{"compound": "AlH2P3O10", "space_group": "P21/c", "method": "HSE06", "computed band gap E_g [eV]": 8.00}
{"compound": "ordered ZrTe0.5Se1.5", "space_group": "C2/m", "method": "r²SCAN+rVV10", "computed band gap E_g [eV]": 0.10}
{"compound": "ScGaO3", "space_group": "R-3", "method": "HSE06", "computed band gap E_g [eV]": 6.20}
{"compound": "Ca4AsNSe", "space_group": "I4mm", "method": "HSE06", "computed band gap E_g [eV]": 1.80}